4H-silicon carbide (space group #186), Cᵢ–Nᵢ center, 4H polytype, charge 0, spin 1/2, about C1 symmetry, nucleus: N with 1 C at 1.43 Å and 2 Si at 1.65 to 1.72 Å, part of the defect, 2.22 Å from the atom with the most spin by r2SCAN on HSE06 geometries (remark: this charge is never the stable one; in a test radical the isotropic part was over 25% off the all-electron value) => isotropic part of the nitrogen-14 hyperfine tensor 0.09 MHz, ¹⁴N anisotropic hyperfine constant b (A∥ = a + 2b) -0.30 MHz